Simulation summary

SrCaAg2Br6 [R3] was studied in r²SCAN with spin–orbit coupling, where its valence-band spin splitting Δv equals 7 meV and its CB spin splitting equals 0.00 meV.